Calculated properties

| crystal | symmetry | method | result |
|---|---|---|---|
| rhombohedral NbTaAgLiO6 | R3, rhombohedral | PBEsol | density 7.026 g cm⁻³; mean NN distance 1.974 angstrom; a 5.348 angstrom; length of lattice vector c 13.87 angstrom; mean bond length at the Li site for 6-fold coordination 2.204 angstrom; mean bond length at the Ag site for 6-fold coordination 2.512 angstrom |
| NaLiNb2O6 | R3 | PBE | density 4.409 g cm⁻³; mean NN distance 1.958 angstrom; a 5.389 angstrom; length of lattice vector c 14.00 angstrom; mean bond length at the Li site for 6-fold coordination 2.227 angstrom; mean bond length at the Na site for 6-fold coordination 2.419 angstrom |
| hexagonal Co3Ti3Si2Ge | P-6, hexagonal | PBE | density 6.269 g cm⁻³; mean NN distance 2.421 angstrom; a 6.094 angstrom; length of lattice vector c 3.699 angstrom; mean bond length at the Ge site for 9-fold coordination 2.543 angstrom; mean bond length at the Si site for 9-fold coordination 2.466 angstrom |
| Ga2AsN | Cm | r²SCAN | density 5.850 g cm⁻³; mean NN distance 2.088 angstrom; a 6.226 angstrom; unit cell dimension b 10.69 angstrom; length of lattice vector c 5.844 angstrom; β (conventional cell) 90.03 deg |